Q: What does r²SCAN give for an In atom (bonded to 5 O; 3.90 Å from the defect) at an O vacancy (charge 0; the missing O was bonded to 3 In and 1 Zn; nearest metals Zn at 1.9 Å, In at 2.0 Å, In at 2.1 Å, In at 2.3 Å and In at 3.7 Å) in amorphous In-Ga-Zn oxide (In:Ga:Zn = 4:1:1) (remark: not checked against measurements; a learned potential made the glass; it may ionize in a larger cell; with the core hole its sign may differ)?
A: The initial-state contribution to the In 1s binding energy shift from the average over In atoms in the defect-free film is 0.39 eV and the initial-state chemical shift of the In 1s XPS binding energy from the same atom's defect-free value is 0.06 eV.

Q: What does r²SCAN give for an In atom (bonded to 5 O; 3.69 Å from the defect) at an O vacancy (charge +2; the missing O was bonded to 1 In, 1 Ga and 1 Zn; nearest metals Ga at 2.1 Å, In at 2.5 Å, Zn at 2.5 Å, In at 3.3 Å and Ga at 3.4 Å) in low-density a-InGaZnO4 (ρ = 4.75 g/cm³) (remark: not checked against measurements; a learned potential made the glass; without the cell's charged background, about 0.2 eV higher per unit of positive charge; with the core hole its sign may differ)?
A: The initial-state contribution to the In 1s binding energy shift from the average over In atoms in the defect-free film is 0.00 eV and the initial-state chemical shift of the In 1s XPS binding energy from the same atom's defect-free value is 0.23 eV.

Q: What does r²SCAN give for an In atom (bonded to 5 O; to 6 O without the defect; 2.76 Å from the defect) at interstitial H (charge -1; as H on metal; nearest metals Zn at 1.9 Å, In at 1.9 Å, Ga at 2.6 Å, In at 2.8 Å and Zn at 2.8 Å) in amorphous In-Ga-Zn oxide (In:Ga:Zn = 1:3:2) (remark: not checked against measurements; a learned potential made the glass; usually not the lowest form at this charge; includes a lasting rearrangement of the glass; without the cell's charged background, about 0.2 eV higher per unit of positive charge; with the core hole its sign may differ)?
A: The initial-state contribution to the In 1s binding energy shift from the average over In atoms in the defect-free film is -0.06 eV and the initial-state chemical shift of the In 1s XPS binding energy from the same atom's defect-free value is -0.06 eV.

Task: estimate the r²SCAN result for an In atom (bonded to 5 O; 2.65 Å from the defect) at an O vacancy holding two H (charge +2; as one H on metal and a hydroxyl; the missing O was bonded to 3 In and 1 Ga; nearest metals Ga at 1.8 Å, In at 2.3 Å, In at 2.5 Å, In at 2.5 Å and Ga at 3.6 Å) in amorphous oxide with a metal composition of In:Ga:Zn = 2:1:2 (remark: not checked against measurements; a learned potential made the glass; without the cell's charged background, about 0.2 eV higher per unit of positive charge; with the core hole its sign may differ).
Answer: initial-state contribution to the In 1s binding energy shift from the average over In atoms in the defect-free film 0.55 eV and initial-state chemical shift of the In 1s XPS binding energy from the same atom's defect-free value 0.27 eV

Task: estimate the r²SCAN result for an In atom (bonded to 6 O; 3.94 Å from the defect) at an O vacancy (charge +2; the missing O was bonded to 3 In and 1 Zn; nearest metals In at 2.3 Å, In at 2.3 Å, Zn at 2.6 Å, In at 2.6 Å and In at 3.7 Å) in amorphous In-Ga-Zn oxide (In:Ga:Zn = 5:1:3) (remark: not checked against measurements; a learned potential made the glass; without the cell's charged background, about 0.2 eV higher per unit of positive charge; with the core hole its sign may differ).
Answer: initial-state contribution to the In 1s binding energy shift from the average over In atoms in the defect-free film 0.47 eV and initial-state chemical shift of the In 1s XPS binding energy from the same atom's defect-free value 0.46 eV

Task: estimate the r²SCAN result for an In atom (bonded to 5 O; 3.81 Å from the defect) at an O vacancy holding one H (charge +1; as H on metal; the missing O was bonded to 1 Ga and 2 Zn; nearest metals Ga at 1.9 Å, Zn at 2.0 Å, Zn at 2.8 Å, Zn at 3.0 Å and Zn at 3.3 Å) in amorphous oxide with a metal composition of In:Ga:Zn = 2:1:1 (remark: not checked against measurements; a learned potential made the glass; without the cell's charged background, about 0.2 eV higher per unit of positive charge; with the core hole its sign may differ).
Answer: initial-state contribution to the In 1s binding energy shift from the average over In atoms in the defect-free film 0.02 eV and initial-state chemical shift of the In 1s XPS binding energy from the same atom's defect-free value 0.07 eV

Q: What does r²SCAN give for an In atom (bonded to 5 O; 3.88 Å from the defect) at interstitial H (charge +1; as a hydroxyl; nearest metals Ga at 2.6 Å, In at 2.6 Å, In at 2.6 Å, In at 3.0 Å and Zn at 3.2 Å) in amorphous In-Ga-Zn oxide (In:Ga:Zn = 3:1:1) (remark: not checked against measurements; a learned potential made the glass; without the cell's charged background, about 0.2 eV higher per unit of positive charge; with the core hole its sign may differ)?
A: The initial-state contribution to the In 1s binding energy shift from the average over In atoms in the defect-free film is -0.02 eV and the initial-state chemical shift of the In 1s XPS binding energy from the same atom's defect-free value is 0.01 eV.

Task: estimate the r²SCAN result for an In atom (bonded to 6 O; 2.81 Å from the defect) at an O vacancy holding two H (charge 0; as two H on metals; the missing O was bonded to 1 In and 2 Ga; nearest metals Ga at 1.9 Å, Ga at 2.0 Å, In at 2.3 Å, In at 3.2 Å and Ga at 3.2 Å) in a-InGaO (In:Ga = 3:1) (remark: not checked against measurements; a learned potential made the glass; with the core hole its sign may differ).
Answer: initial-state contribution to the In 1s binding energy shift from the average over In atoms in the defect-free film 0.39 eV and initial-state chemical shift of the In 1s XPS binding energy from the same atom's defect-free value 0.14 eV

Q: What does r²SCAN give for an In atom (bonded to 5 O; 3.69 Å from the defect) at an O vacancy holding two H (charge 0; as two H on metals; the missing O was bonded to 1 In and 3 Zn; nearest metals Zn at 2.1 Å, Zn at 2.1 Å, Zn at 2.3 Å, In at 2.3 Å and Zn at 3.2 Å) in a-InZnO (In:Zn = 1:3) (remark: not checked against measurements; a learned potential made the glass; with the core hole its sign may differ)?
A: The initial-state contribution to the In 1s binding energy shift from the average over In atoms in the defect-free film is -0.20 eV and the initial-state chemical shift of the In 1s XPS binding energy from the same atom's defect-free value is -0.06 eV.

Task: estimate the r²SCAN result for an In atom (bonded to 4 O and 1 H; to 5 O without the defect; 2.02 Å from the defect) at an O vacancy holding one H (charge +1; as H on metal; the missing O was bonded to 3 In and 1 Zn; nearest metals Zn at 1.8 Å, In at 2.1 Å, In at 2.5 Å, In at 2.6 Å and Zn at 3.6 Å) in amorphous oxide with a metal composition of In:Ga:Zn = 3:1:2 (remark: not checked against measurements; a learned potential made the glass; without the cell's charged background, about 0.2 eV higher per unit of positive charge; with the core hole its sign may differ).
Answer: initial-state contribution to the In 1s binding energy shift from the average over In atoms in the defect-free film 0.21 eV and initial-state chemical shift of the In 1s XPS binding energy from the same atom's defect-free value 0.44 eV

Task: estimate the r²SCAN result for an In atom (bonded to 6 O; 2.80 Å from the defect) at interstitial H (charge +1; as a hydroxyl; nearest metals In at 2.4 Å, In at 2.5 Å, In at 2.6 Å, In at 2.8 Å and In at 3.3 Å) in a-InZnO (In:Zn = 5:1) (remark: not checked against measurements; a learned potential made the glass; without the cell's charged background, about 0.2 eV higher per unit of positive charge; with the core hole its sign may differ).
Answer: initial-state contribution to the In 1s binding energy shift from the average over In atoms in the defect-free film 0.13 eV and initial-state chemical shift of the In 1s XPS binding energy from the same atom's defect-free value 0.01 eV

Q: What does r²SCAN give for an In atom (neighbours O at 2.00, 2.10, 2.12 and 2.21 Å; H at 1.96 Å; nearest metal In at 3.05 Å; 1.96 Å from the defect) at an O vacancy holding one H (charge +1; as H on metal; the missing O was bonded to 4 In; nearest metals In at 2.2 Å, In at 2.2 Å, In at 2.3 Å, In at 2.3 Å and In at 3.4 Å) in amorphous oxide with a metal composition of In:Ga:Zn = 10:1:1 (remark: not checked against measurements; a learned potential made the glass; without the cell's charged background, about 0.2 eV higher per unit of positive charge; with the core hole its sign may differ)?
A: The initial-state contribution to the In 1s binding energy shift from the average over In atoms in the defect-free film is 0.34 eV and the initial-state chemical shift of the In 1s XPS binding energy from the same atom's defect-free value is 0.38 eV.

Task: estimate the r²SCAN result for an In atom (with a share of the trapped electrons; neighbours O at 2.17, 2.18, 2.24, 2.34 and 2.48 Å; nearest metal In at 2.77 Å; 2.74 Å from the defect) at interstitial H (charge -1; as a hydroxyl; nearest metals Ga at 2.4 Å, Ga at 2.7 Å, In at 2.7 Å, Ga at 2.9 Å and Ga at 3.6 Å) in a-InGaO (In:Ga = 1:5) (remark: not checked against measurements; a learned potential made the glass; metals trap two of the electrons, and in HSE06 such forms are almost never as stable as charge +1; includes a lasting rearrangement of the glass; without the cell's charged background, about 0.2 eV higher per unit of positive charge; with the core hole its sign may differ).
Answer: initial-state contribution to the In 1s binding energy shift from the average over In atoms in the defect-free film 0.37 eV and initial-state chemical shift of the In 1s XPS binding energy from the same atom's defect-free value 0.50 eV

Task: estimate the r²SCAN result for an In atom (bonded to 5 O; 3.68 Å from the defect) at an O vacancy holding one H (charge -1; as H on metal; the missing O was bonded to 1 In and 2 Ga; nearest metals Ga at 1.9 Å, Ga at 2.1 Å, In at 2.2 Å, In at 3.5 Å and Ga at 3.7 Å) in a-InGaO (In:Ga = 1:1) (remark: not checked against measurements; a learned potential made the glass; metals trap two of the electrons, and in HSE06 such forms are almost never as stable as charge +1; without the cell's charged background, about 0.2 eV higher per unit of positive charge; with the core hole its sign may differ).
Answer: initial-state contribution to the In 1s binding energy shift from the average over In atoms in the defect-free film 0.11 eV and initial-state chemical shift of the In 1s XPS binding energy from the same atom's defect-free value -0.23 eV

Q: What does r²SCAN give for an In atom (bonded to 6 O; 2.69 Å from the defect) at interstitial H (charge +1; as a hydroxyl; nearest metals In at 2.5 Å, In at 2.7 Å, In at 2.7 Å, Zn at 2.8 Å and Zn at 2.9 Å) in amorphous In-Zn oxide (In:Zn = 1:1) (remark: not checked against measurements; a learned potential made the glass; includes a lasting rearrangement of the glass; without the cell's charged background, about 0.2 eV higher per unit of positive charge; with the core hole its sign may differ)?
A: The initial-state contribution to the In 1s binding energy shift from the average over In atoms in the defect-free film is -0.48 eV and the initial-state chemical shift of the In 1s XPS binding energy from the same atom's defect-free value is 0.15 eV.

Q: What does r²SCAN give for an In atom (bonded to 5 O and 1 H; to 5 O without the defect; 2.03 Å from the defect) at interstitial H (charge -1; as H on metal; nearest metals Zn at 1.6 Å, In at 2.0 Å, In at 3.3 Å, Ga at 3.4 Å and In at 3.6 Å) in amorphous In-Ga-Zn oxide (In:Ga:Zn = 2:2:1) (remark: not checked against measurements; a learned potential made the glass; usually not the lowest form at this charge; includes a lasting rearrangement of the glass; without the cell's charged background, about 0.2 eV higher per unit of positive charge; with the core hole its sign may differ)?
A: The initial-state contribution to the In 1s binding energy shift from the average over In atoms in the defect-free film is 0.57 eV and the initial-state chemical shift of the In 1s XPS binding energy from the same atom's defect-free value is 0.16 eV.

Task: estimate the r²SCAN result for an In atom (bonded to 6 O; 3.95 Å from the defect) at an O vacancy holding one H (charge -1; as H on metal; the missing O was bonded to 3 In; nearest metals In at 1.4 Å, In at 1.9 Å, In at 2.3 Å, In at 3.1 Å and In at 3.8 Å) in In2O3 (amorphous) (remark: not checked against measurements; a learned potential made the glass; metals trap two of the electrons, and in HSE06 such forms are almost never as stable as charge +1; without the cell's charged background, about 0.2 eV higher per unit of positive charge; with the core hole its sign may differ).
Answer: initial-state contribution to the In 1s binding energy shift from the average over In atoms in the defect-free film -0.08 eV and initial-state chemical shift of the In 1s XPS binding energy from the same atom's defect-free value 0.13 eV

Task: estimate the r²SCAN result for an In atom (bonded to 5 O; to 6 O without the defect; 2.34 Å from the defect) at an O vacancy (charge 0; the missing O was bonded to 3 In and 1 Zn; nearest metals In at 1.5 Å, Zn at 1.8 Å, In at 2.3 Å, In at 2.9 Å and Zn at 3.3 Å) in amorphous In-Ga-Zn oxide (In:Ga:Zn = 5:1:6) (remark: not checked against measurements; a learned potential made the glass; with the core hole its sign may differ).
Answer: initial-state contribution to the In 1s binding energy shift from the average over In atoms in the defect-free film 0.40 eV and initial-state chemical shift of the In 1s XPS binding energy from the same atom's defect-free value 0.38 eV

Q: What does r²SCAN give for an In atom (bonded to 6 O; to 5 O without the defect; 2.52 Å from the defect) at interstitial H (charge -1; as a hydroxyl; nearest metals Ga at 2.5 Å, In at 2.5 Å, In at 2.6 Å, In at 2.7 Å and Zn at 2.8 Å) in amorphous In-Ga-Zn oxide (In:Ga:Zn = 1:1:4) (remark: not checked against measurements; a learned potential made the glass; it may ionize in a larger cell; metals trap two of the electrons, and in HSE06 such forms are almost never as stable as charge +1; includes a lasting rearrangement of the glass; without the cell's charged background, about 0.2 eV higher per unit of positive charge; with the core hole its sign may differ)?
A: The initial-state contribution to the In 1s binding energy shift from the average over In atoms in the defect-free film is 0.12 eV and the initial-state chemical shift of the In 1s XPS binding energy from the same atom's defect-free value is -0.24 eV.

Q: What does r²SCAN give for an In atom (bonded to 5 O; 3.77 Å from the defect) at interstitial H (charge -1; as H on metal; nearest metals Zn at 1.7 Å, Zn at 1.7 Å, Ga at 2.6 Å, Zn at 2.7 Å and Ga at 3.0 Å) in amorphous oxide with a metal composition of In:Ga:Zn = 1:3:6 (remark: not checked against measurements; a learned potential made the glass; usually not the lowest form at this charge; without the cell's charged background, about 0.2 eV higher per unit of positive charge; with the core hole its sign may differ)?
A: The initial-state contribution to the In 1s binding energy shift from the average over In atoms in the defect-free film is 0.11 eV and the initial-state chemical shift of the In 1s XPS binding energy from the same atom's defect-free value is 0.06 eV.

Task: estimate the r²SCAN result for an In atom (bonded to 5 O; 2.88 Å from the defect) at an O vacancy holding two H (charge +2; as one H on metal and a hydroxyl; the missing O was bonded to 2 In, 1 Ga and 1 Zn; nearest metals Ga at 1.8 Å, In at 2.2 Å, Zn at 2.5 Å, In at 2.5 Å and In at 3.6 Å) in amorphous oxide with a metal composition of In:Ga:Zn = 2:3:1 (remark: not checked against measurements; a learned potential made the glass; without the cell's charged background, about 0.2 eV higher per unit of positive charge; with the core hole its sign may differ).
Answer: initial-state contribution to the In 1s binding energy shift from the average over In atoms in the defect-free film 0.18 eV and initial-state chemical shift of the In 1s XPS binding energy from the same atom's defect-free value 0.11 eV

Task: estimate the r²SCAN result for an In atom (bonded to 5 O; to 6 O without the defect; 2.04 Å from the defect) at an O vacancy (charge +2; the missing O was bonded to 2 In, 1 Ga and 1 Zn; nearest metals In at 2.0 Å, Zn at 2.3 Å, Ga at 2.3 Å, In at 2.7 Å and In at 3.4 Å) in amorphous oxide with a metal composition of In:Ga:Zn = 4:2:3 (remark: not checked against measurements; a learned potential made the glass; the structure isn't a minimum in HSE06; without the cell's charged background, about 0.2 eV higher per unit of positive charge; with the core hole its sign may differ).
Answer: initial-state contribution to the In 1s binding energy shift from the average over In atoms in the defect-free film 0.30 eV and initial-state chemical shift of the In 1s XPS binding energy from the same atom's defect-free value 0.53 eV